Simulation summary

clean molybdenum (110) surface, reaction Al(iBu)3 → Al(iBu)2* + iBu* (Al(iBu)3 = triisobutylaluminium) at a full inhibitor layer of aniline (bound by aniline → C6H6N* + ½ H2; 2.6 per nm²), at a gas pressure of 10 Pa, in a 1.54 nm² simulation cell by transition-state theory on r²SCAN+rVV10 (remark: not checked against measurements; from a constrained structure, not a true saddle; with estimated vibrations) -> log10 of the pre-exponential factor for the reaction from the adsorbed state in s⁻¹ at 250 °C 11.9, log10 k$_{fwd}$ (k$_{fwd}$ in s⁻¹, adsorbed reactant) at 250 °C -26.8
W(110) with a (2×1) array of threefold-coordinated O adatoms at a coverage of 0.5 ML, reaction [C4H9S]* + Hf(NMe2)4 → NMe2* + [C4H9S]Hf(NMe2)3 (Hf(NMe2)4 = tetrakis(dimethylamido)hafnium) at a full inhibitor layer of butanethiol (bound by BuSH → C4H9S* + ½ H2; 5.3 per nm²), less one molecule per cell,, at a gas pressure of 10 Pa, in a 1.70 nm² simulation cell by transition-state theory on r²SCAN+rVV10 (remark: not checked against measurements; from a constrained structure, not a true saddle; the reference layer relaxed to a lower form; with estimated vibrations) -> log10 of the pre-exponential factor for the reaction from the adsorbed state in s⁻¹ at 250 °C 8.1, log10 k$_{fwd}$ (k$_{fwd}$ in s⁻¹, adsorbed reactant) at 250 °C -20.3